DFT results

gas-phase electron-impact dissociative ionization e + SnH3Cl → SnH3⁺ + Cl + 2e by r2SCAN-D4//ωB97X-D3(BJ) (remark: not checked against measurements) => minimum energy thermochemically required for the reaction at 0 K 11.65 eV
gas-phase ion-pair formation e⁻ + TiCpBr → TiBr⁺ + Cp⁻ + e⁻ by r2SCAN-D4//ωB97X-D3(BJ) (remark: not checked against measurements; an electronic state is unsure) => minimum energy thermochemically required for the reaction at 0 K 9.81 eV
gas-phase negative ion formation via e⁻ + LuOF → LuF + O⁻ by CCSD(T)//ωB97X-D3(BJ) (remark: not checked against measurements) => minimum energy thermochemically required for the reaction at 0 K 3.61 eV
the gas-phase dissociative ionization e⁻ + NbF4Cl → NbF4 + Cl⁺ + 2 e⁻ by B2GP-PLYP-D3(BJ)//ωB97X-D3(BJ) (remark: not checked against measurements) => minimum energy thermochemically required for the reaction at 0 K 16.53 eV
gas-phase dissociative ionization e⁻ + CoCp(C2H4)2 → Co(C2H4)2 + Cp⁺ + 2 e⁻ by r2SCAN-D4//ωB97X-D3(BJ) (remark: not checked against measurements; the double hybrid and the other functionals disagree) => minimum energy thermochemically required for the reaction at 0 K 11.16 eV
ionizing electron collision with gas-phase CF3CF=CHF that yields the CHFCFCF2 cation, a neutral F atom and 2 free electrons, parent molecule: (Z)-1,2,3,3,3-pentafluoropropene by PBE0-D3(BJ)//ωB97X-D3(BJ) => minimum energy thermochemically required for the reaction at 0 K 12.77 eV
process RuO2I(g) + e⁻ → RuOI(g) + O⁺(g) + 2e⁻ by r2SCAN-D4//ωB97X-D3(BJ) (remark: not checked against measurements; a ground state's spin is unsure) => minimum energy thermochemically required for the reaction at 0 K 19.07 eV
e + CH2SH → SH + CH2+ + 2e (dissociative ionization, gas phase), parent molecule: sulfanylmethyl radical by r2SCAN-D4//ωB97X-D3(BJ) (remark: not checked against measurements) => minimum energy thermochemically required for the reaction at 0 K 14.35 eV
gas-phase negative ion formation via e⁻ + BOI → BO + I⁻ by PBE0-D3(BJ)//ωB97X-D3(BJ) (remark: not checked against measurements) => minimum energy thermochemically required for the reaction at 0 K 0.69 eV
gas-phase dissociative electron attachment e⁻ + TeH(OMe) → TeH⁻ + OCH3 by PBE0-D3(BJ)//ωB97X-D3(BJ) (remark: not checked against measurements) => minimum energy thermochemically required for the reaction at 0 K -0.13 eV
electron-induced dipolar dissociation of gaseous Al(OAc)2 into Al(OAc)⁺ and OAc⁻ by CCSD(T)//ωB97X-D3(BJ) (remark: not checked against measurements) => minimum energy thermochemically required for the reaction at 0 K 8.62 eV
formation of the SiH(OSiH3)⁺/H⁻ ion pair in electron collisions with free SiH2(OSiH3) molecules by r2SCAN-D4//ωB97X-D3(BJ) (remark: not checked against measurements) => minimum energy thermochemically required for the reaction at 0 K 10.14 eV
gas-phase dissociative electron attachment e⁻ + n-C3F7I → CF3CF2CFI⁻ + F, parent molecule: heptafluoro-1-iodopropane by r2SCAN-D4//ωB97X-D3(BJ) (remark: not checked against measurements) => minimum energy thermochemically required for the reaction at 0 K 2.51 eV
gas-phase dissociative electron attachment e⁻ + InMe2(nPr) → InMe(nPr) + CH3⁻ by PBE0-D3(BJ)//ωB97X-D3(BJ) (remark: not checked against measurements) => minimum energy thermochemically required for the reaction at 0 K 2.67 eV
Br-loss channel forming Rh(CO)3⁻ in DEA to gaseous RhBr(CO)3 by r2SCAN-D4//ωB97X-D3(BJ) (remark: not checked against measurements) => minimum energy thermochemically required for the reaction at 0 K 0.69 eV
formation of the CI3⁺/F⁻ ion pair in electron collisions with free CFI3 molecules by PBE0-D3(BJ)//ωB97X-D3(BJ) (remark: not checked against measurements) => minimum energy thermochemically required for the reaction at 0 K 8.34 eV
the gas-phase dissociative electron attachment e⁻ + TeH(NCO) → TeH + NCO⁻ by B2GP-PLYP-D3(BJ)//ωB97X-D3(BJ) (remark: not checked against measurements) => minimum energy thermochemically required for the reaction at 0 K -1.10 eV
dissociative electron attachment to gas-phase SiH yielding H⁻ and Si by r2SCAN-D4//ωB97X-D3(BJ) (remark: not checked against measurements) => minimum energy thermochemically required for the reaction at 0 K 2.32 eV
gas-phase dissociative ionization e⁻ + BCl2(NEt2) → BCl(NEt2)⁺ + Cl + 2 e⁻ by r2SCAN-D4//ωB97X-D3(BJ) (remark: not checked against measurements) => minimum energy thermochemically required for the reaction at 0 K 11.24 eV
formation of the AlBr2(CO)⁺/Br⁻ ion pair in electron collisions with free AlBr3(CO) molecules by CCSD(T)//ωB97X-D3(BJ) (remark: not checked against measurements) => minimum energy thermochemically required for the reaction at 0 K 7.91 eV
gas-phase DEA pathway of SiH3(NH2) with SiH3⁻ as the ionic fragment and NH2 as the neutral fragment by r2SCAN-D4//ωB97X-D3(BJ) (remark: not checked against measurements) => minimum energy thermochemically required for the reaction at 0 K 2.78 eV
gas-phase dissociative ionization e⁻ + mmp → Me2CO + CH2OMe⁺ + 2 e⁻, parent molecule: 1-methoxy-2-methyl-2-propoxyl radical by ωB97M-V//ωB97X-D3(BJ) (remark: not checked against measurements) => minimum energy thermochemically required for the reaction at 0 K 6.91 eV
the gas-phase dissociative ionization e⁻ + MeSH → SMe + H⁺ + 2 e⁻, parent molecule: methanethiol by r2SCAN-D4//ωB97X-D3(BJ) (remark: not checked against measurements) => minimum energy thermochemically required for the reaction at 0 K 17.15 eV
gas-phase dissociative electron attachment e⁻ + InH2Me → InHMe + H⁻ by PBE0-D3(BJ)//ωB97X-D3(BJ) (remark: not checked against measurements) => minimum energy thermochemically required for the reaction at 0 K 2.31 eV
gas-phase ion-pair formation e⁻ + YMe → Y⁺ + CH3⁻ + e⁻ by PBE0-D3(BJ)//ωB97X-D3(BJ) (remark: not checked against measurements; a ground state's spin is unsure) => minimum energy thermochemically required for the reaction at 0 K 9.08 eV
the gas-phase dissociative electron attachment e⁻ + HfCp(OH) → HfCp⁻ + OH by ωB97M-V//ωB97X-D3(BJ) (remark: not checked against measurements; spin-contaminated) => minimum energy thermochemically required for the reaction at 0 K 5.52 eV
gas-phase negative ion formation via e⁻ + CHI → CH + I⁻ by r2SCAN-D4//ωB97X-D3(BJ) (remark: not checked against measurements; a ground state's spin is unsure) => minimum energy thermochemically required for the reaction at 0 K -0.16 eV
the gas-phase dissociative ionization e⁻ + ZrH2F2 → ZrH2F + F⁺ + 2 e⁻ by B2GP-PLYP-D3(BJ)//ωB97X-D3(BJ) (remark: not checked against measurements) => minimum energy thermochemically required for the reaction at 0 K 24.28 eV
gas-phase negative ion formation via e⁻ + WHCl3 → WHCl2 + Cl⁻ by PBE0-D3(BJ)//ωB97X-D3(BJ) (remark: not checked against measurements) => minimum energy thermochemically required for the reaction at 0 K 0.76 eV
gas-phase dissociative electron attachment e⁻ + GeMe3(NH2) → GeMe2(NH2)⁻ + CH3 by ωB97M-V//ωB97X-D3(BJ) (remark: not checked against measurements) => minimum energy thermochemically required for the reaction at 0 K 2.09 eV
dissociative attachment of an electron to an isolated SiCl2(py) molecule to give SiCl(py) and an atomic chlorine anion, py: pyridine by PBE0-D3(BJ)//ωB97X-D3(BJ) (remark: not checked against measurements) => minimum energy thermochemically required for the reaction at 0 K 0.46 eV
gas-phase negative ion formation via e⁻ + HNO3 → NO3 + H⁻, parent molecule: nitric acid by PBE0-D3(BJ)//ωB97X-D3(BJ) (remark: not checked against measurements) => minimum energy thermochemically required for the reaction at 0 K 3.58 eV